Calculated properties

Compound & System & Method & Remark & ΔE$_{r}$ for forming the adsorbed products from the non-interacting reactants [eV] \\
\hline
Co(0001) (clean surface) & reaction AcOH → C2H3O2* + H* (by C-H scission; AcOH = acetic acid), 0.84 nm² cell & RPBE//r²SCAN+rVV10 & not checked against measurements & 0.60 \\